Simulation summary

ScGe2SbS5, ultrathin sheet by PBE (remark: doubtful) → E_vac − E_VBM 5.28 eV
SnGeBi4Se8, ultrathin sheet by PW91 → E_vac − E_VBM 5.42 eV